First-principles data

1. gaseous AlBrCl2: PBE0-D3(BJ) bond length between the central Al atom and the ligand Br atom 2.22 Å, bond length between the central Al atom and the ligand Cl atom 2.07 Å, q(Al) from IAO population analysis, central atom 0.97 e, QTAIM charge on the central Al atom 2.37 e
2. an intermediate of the gas-phase ligand exchange NbBr5 + AlCl3 → NbBr4Cl + AlBrCl2, singlet, with both the old and the new bonds: ωB97X-D3(BJ) r(Al–Br) for the bond made in the reaction 2.37 Å, Mayer bond order of the Al–Br bond formed in the reaction 0.71
3. gaseous AlBr3(NH3): PBE0-D3(BJ) Al-L bond length (L bound through Br) 2.271 Å, Al-L bond length (L bound through N) 1.997 Å, partial charge on the central Al from IAO population analysis 0.81 e, q$_{Bader}$(Al), central atom 2.38 e
4. gas-phase ligand exchange MoO2Br2 + Al(N(CH3)2)3 → MoO2(N(CH3)2)Br + Al(N(CH3)2)2Br: ωB97X-D3(BJ) Al-Br distance (new bond, second product) 2.26 Å, Mayer bond order of the second product's new aluminum–bromine bond 1.12, Hirshfeld charge of the aluminum atom in the second product 0.54 e
5. the transition state of the gas-phase ligand exchange TiBr4 + Al(C2H5)3 → Ti(C2H5)Br3 + Al(C2H5)2Br, singlet path, step 2 of 2: ωB97X-D3(BJ) r(Al–Br) for the bond made in the reaction 2.32 Å, Mayer bond order of the Al–Br bond formed in the reaction 0.89